ZrMoN [P4/nmm] by optB88-vdW → density of states within about 0.2 eV of the Fermi level 0.434 states/eV per atom
La5AgTe8 [#82], neutral antisite Ag on the Te sublattice (Ag_Te) (site 1 of 2), 28-atom supercell, elemental reference states by rev-vdW-DF2 (remark: doubtful: it includes the strain energy of another functional's geometry) → defect formation energy 2.45 eV
Zr3Pt4Si4 [C2/m], Al substituting for Si (next to 6 Pt and 3 Zr), 1 in 12 by SOGGA (remark: doubtful: it includes the strain energy of another functional's geometry) → substitution energy 0.15 eV
ScMnFeB2 [#119] by MACE-MPA-0 (machine-learned potential) → bulk modulus 164 GPa
NbNi2Te2Se [#11] by r²SCAN+D3(BJ) → volume 21.3 Å³ per atom
Ga3Al5N7P [P3m1], Cd substituting for Al (site 1 of 5), 1 in 15 by HSE03 → computed gap between filled and empty levels 0.000 eV
Ca6Mg5Al [#12], Mn substituting for Mg (Mn_Mg) (site 1 of 3), 1 out of 10 by HSE06 hybrid DFT (remark: doubtful: it includes the strain energy of another functional's geometry) → substitution energy 0.68 eV
Ta2MoN3 [#189], neutral antisite Ta on the Mo sublattice (Ta_Mo), periodic cell with 36 atoms by PBEsol+DMFT → largest lasting moment of a d shell in the paramagnet 0.288 μB, largest instantaneous moment of a d shell 1.782 μB
Zr2Ag3 [#129], (100) surface, thickness t = 5.2 Å by r²SCAN+D3(BJ)-ATM → surface energy 1.84 J/m²
Ta4Al5 [#139] by HSE06 hybrid DFT (remark: doubtful: it includes the strain energy of another functional's geometry) → energy of formation -0.31 eV per atom
WPt2Ge3 [#26], (010) surface, thickness t = 9.3 Å by HSE12s → computed band gap 0.00 eV
Sr2In3Bi2 [#12] by HSE06 hybrid DFT → density of states within about 0.2 eV of the Fermi level 0.389 states/eV per atom
Pt3Ni [#139], (100) surface, thickness t = 5.7 Å by r2SCAN meta-GGA (remark: doubtful) → work function 5.47 eV
Mg2Ga2S2Se3 [#164], isolated sheet, number of layers: 1 by DFT-LDA (remark: doubtful: it includes the strain energy of another functional's geometry) → energy of formation -0.99 eV per atom
Zr4ZnCdO [#2] by SevenNet-0 (machine-learned potential) (remark: doubtful: it relaxed to a cell whose proportions differ from the given one's by over 8%) → bulk modulus 73 GPa
SrMgPtGa2 [#44] by DFT (PBEsol) → bulk modulus 65 GPa
Sr4IrO6 [R-3c] by r²SCAN+D3(BJ)-ATM (remark: doubtful: the cells may differ in a second way, such as a distortion that only some of them made, so their differences needn't come from the stated change) → computed widest gap near the Fermi level 2.489 eV, computed gap between filled and empty levels 0.000 eV
Pb3Sn2Se2Te3 [#160], (11-20) surface, thickness t = 6.6 Å by DFT (PBEsol) → electron affinity 4.10 eV
Ba4Sr4Cu3AgSb4 [#215] by r²SCAN+rVV10 → computed band gap 0.29 eV
La2MnRh3Sb4 [#21] by BLYP → density of states within about 0.4 eV of the Fermi level 0.585 states/eV per atom, spin polarisation near the Fermi level -3.92 %, largest spin moment on one atom 3.697 μB
Sr2Ag3GaAl4 [#115] by DFT (PBEsol) → bulk modulus 66 GPa
Zr4V8W4CN7 [#42] by MACE-MPA-0 (machine-learned potential) → energy of formation -0.74 eV per atom
HfZr2Rh2NiAl3 [#38], (010) surface, thickness t = 12.1 Å by MACE-MPA-0 (machine-learned potential) → surface energy 1.83 J/m²
In2GaAlP4 [Amm2], Si substituting for P (next to 2 Ga and 2 In), 1 in 24 by r2SCAN meta-GGA → lattice constant a 4.011 Å, lattice constant b 8.000 Å, lattice constant c 11.47 Å, mean distance from the doped site to its 4 nearest neighbours 2.471 Å, change in volume per atom 0.338 %